## Sr2NbSnO6 (Fm-3m)
DFT (r2SCAN) results
density of states within about 0.2 eV of the Fermi energy: 0.697 states/eV per atom

## Ag-Cu-Pd-Al compound AgCuPdAl (F-43m)
DFT (LDA) results
density of states within about 0.2 eV of the Fermi energy: 0.323 states/eV per atom
mean carrier speed at the Fermi energy: 10.83 10⁵ m/s

## CGeSi6 (P3m1)
GFN1-xTB (tight binding) results
density of states within about 0.2 eV of the Fermi energy: 0.087 states/eV per atom

## Fe-Co-Pd compound Fe2CoPd (P4/mmm), uniaxial strain ∥ [001]: -3.6%
SCAN results
density of states within about 0.2 eV of the Fermi energy: 0.456 states/eV per atom
mean carrier speed at the Fermi energy: 4.575 10⁵ m/s
spin polarisation near the Fermi level: -48.11 %
largest on-site spin moment: 3.070 μB